- HgMg2SeSTe [Cm]: WC (remark: doubtful: it includes the strain energy of another functional's geometry) alloy formation enthalpy from the P3m1 parent compounds HgMg2Se2Te and HgMg2S2Te 0.426 meV/atom
- monoclinic Hg3Mg6Se4S2Te3 [Cm, monoclinic]: WC (remark: doubtful: it includes the strain energy of another functional's geometry) alloy formation enthalpy from the P3m1 parent compounds HgMg2Se2Te and HgMg2S2Te 0.041 meV/atom